a two-atom system of uncharged Na and Pt in free space (lowest electronic state found, relative to the separate atoms) was studied in scalar-relativistic ωB97M-V (remark: not checked against measurements; lacks spin-orbit coupling, which matters here), where its interaction energy (0.9 Å apart) equals 157.8 eV, its interaction energy (1 Å apart) equals 99.41 eV, its interaction energy (1.1 Å apart) equals 62.90 eV, its interaction energy (1.2 Å apart) equals 39.99 eV, its interaction energy (1.3 Å apart) equals 25.07 eV and its interaction energy (1.4 Å apart) equals 15.65 eV.
Interstitial H (charge 0; as H on metal; nearest metals Zn at 1.7 Å, Zn at 1.8 Å, In at 2.9 Å, In at 3.3 Å and In at 3.5 Å) in amorphous InGaZnO_x (In/Ga/Zn molar ratio 2/1/2) was studied in r2SCAN (remark: not checked against measurements; a learned potential made the glass; the structure isn't a minimum in HSE06; this form is never the stable one in HSE06), where its standard deviation of the whole ESR pattern from In, Ga and H hyperfine splittings equals 16.7 mT, its standard deviation of the whole ESR pattern from In, Ga and H hyperfine splittings (without the nucleus that adds most) equals 10.0 mT and its participation ratio of the spin (as a share of a cell of about 160 atoms) equals 0.054.
Within rev-vdW-DF2, the reaction Al(Me-amd)(C2H5)2* → Al(C2H5)2* + Me-amd* on Al-terminated RuAl(100) (Me-amd: N,N'-dimethylacetamidinate) is found to have a Al-N distance in the transition state (breaking bond) of 2.59 Å, a magnitude of the transition state's imaginary frequency (rigid slab) of 63 cm-1, a net Bader charge on the adsorbate in the transition state of -1.61 e and a zero-point correction to the forward barrier of -0.04 eV.
The ligand transfer F* + Al(CH3)3 → CH3* + AlF(CH3)2, which hands CH3 to a top In atom (originally bonded to 3 O and 3 F) on fluorinated bixbyite In<sub>2</sub>O<sub>3</sub>(111) with 3.4 F/nm² (1.78 nm² cell) was studied in rev-vdW-DF2//r²SCAN+rVV10 (remark: r2SCAN+rVV10 missed its lab check on barriers; a higher saddle may lie on the way), where its activation barrier (from the adsorbed state) equals 0.98 eV, its transition-state energy (relative to the separated reactants) equals -0.36 eV, its reverse barrier (from the adsorbed products) equals 1.92 eV and its overall barrier (largest rise from any state to a later one, desorption included) equals 2.07 eV.
Within RPBE//r²SCAN+rVV10, the ligand transfer F* + AlCl(CH3)2 → CH3* + AlFCl(CH3), which hands CH3 to a top Hf atom (originally bonded to 5 F and 1 O) on amorphous HfO<sub>2</sub> (6.7 F nm⁻²) (1.19 nm² cell) (remark: not checked against measurements; one patch of a glass that a learned potential made; the surface is metastable, as it has a lower form) is found to have an adsorption energy before reaction (negative if bound) of -0.65 eV, a reaction energy (from the separated reactants to the separated products) of 0.44 eV, a reaction energy (from the separated reactants to the adsorbed products, before desorption) of -0.15 eV and a desorption energy of the gaseous product of 0.59 eV.
Interstitial F in 3C-SiC (space group F-43m) (charge +1) was studied in PBEsol (partly with r²SCAN force constants) + T-matrix (remark: not checked against measurements; the defect's scattering is probably a little low; a weak resonance can come from the cell's size; from a small supercell, whose images affect the defect strongly; rough, as an atom is too loosely held to be harmonic), where its resonant phonon-scattering frequency equals 2.8 THz.
gaseous FeH2 (name: iron dihydride) was studied in PBE0-D3(BJ)//ωB97X-D3(BJ) (remark: not checked against measurements), where its vertical ionization energy equals 9.83 eV, its adiabatic ionization energy (the cation is rearranged) equals 7.76 eV, its vertical electron affinity equals 0.96 eV, its adiabatic electron affinity equals 0.95 eV and its anion vertical detachment energy equals 0.97 eV.
Within DD-PBE0 on HSE06 geometries, Vac<sub>Ga</sub> in β-gallium sesquioxide (charge -1, spin 1, on the Ga site with 4 O at a mean 1.84 Å, about C2h symmetry) is found to have a net spin on all the Ga atoms of -0.03 electrons and a net spin on all the O atoms of 2.03 electrons.
Cl on Al's site in Ru2Al3 (space group I4/mmm) (the 4e Al site) was studied in r2SCAN, where its relaxation volume (245-site supercell) equals 2.5 Å³, its distance from the defect atom to the nearest Ru atom equals 2.32 Å, its displacement of the Cl defect atom from the center of its site equals 0.25 Å and its Bader charge of the Cl defect atom equals -0.70 e.
An In atom (bonded to 5 O; 3.37 Å from the defect) at interstitial H (charge -1; as H on metal; nearest metals Ga at 1.5 Å, Ga at 2.6 Å, Ga at 2.9 Å, In at 2.9 Å and In at 3.3 Å) in amorphous In-Ga oxide (In:Ga = 2:1) was studied in LAK on r²SCAN geometries (remark: such values missed their lab check, which had only other elements; a learned potential made the glass; usually not the lowest form at this charge; includes a lasting rearrangement of the glass; the sign means little, as η is near 1), where its quadrupole coupling C_Q of ¹¹⁵In equals -138 MHz.
(ethylcyclopentadienyl)(pyrrolyl)ruthenium adsorbed on a full inhibitor layer of acetic acid (bound by AcOH + OH* → C2H3O2* + H2O; 3.4 per nm²) on a-SiO<sub>2</sub> with an OH site density of 4.1 sites/nm² (1.45 nm² cell) was studied in r²SCAN+rVV10 (remark: one patch of a glass that a learned potential made; the slab has a lower form), where its shortest distance from the molecule's N to an inhibitor's H equals 2.40 Å, its height of the precursor's Ru above the undisturbed layer's top heavy atom equals 0.1 Å and its net Bader charge of the adsorbed molecule equals 0.03 e.
the gas-phase dissociative electron attachment e⁻ + Mo(tBu)F5 → Mo(tBu)F4 + F⁻ was studied in PBE0-D3(BJ)//ωB97X-D3(BJ) (remark: not checked against measurements), where its thermochemical threshold energy at 0 K equals 0.01 eV.